Simulation summary

GaN (gallium nitride), interstitial Ta (Ta_i), net spin 0 μB at charge +5 and 1 μB at charge +4 / r2SCAN meta-GGA (remark: the same atoms are lower as another defect; an unsure charge correction) / mass-weighted displacement ΔQ between the charge states (+5/+4) 2.76 amu^½ Å / largest displacement of an atom between the charge states (+5/+4) 0.16 Å